DFT results

With r2SCAN+U+rVV10, we obtain for TlAgMoCl<sub>6</sub> (space group No. 4) a volume of 25.6 Å³ per atom.

With HSE06 hybrid DFT, we obtain for Na<sub>2</sub>AlCrO<sub>4</sub> (space group No. 10) a calculated band gap of 5.17 eV.